Simulation summary

## (010) ZnAlON surface (No. 26), Zn termination above N, from the bulk band edges
r²SCAN results
electron affinity: 3.68 eV